Within DD-r²SCAN, interstitial N in β-Ga2O3 in C2/m (net spin 1 μB at charge 0 and 0 μB at charge -1, in a metastable form at charge -1) (remark: such values missed their lab check) is found to have a vertical photoionisation energy for electron release from charge state -1 of 2.39 eV.
Within r²SCAN+rVV10, acetone adsorbed on bare Mo(110) (1.12 nm² cell) (remark: the adsorbed molecule has a nearly broken bond) is found to have an energy change on adsorption of the intact molecule (negative if bound) of -2.15 eV.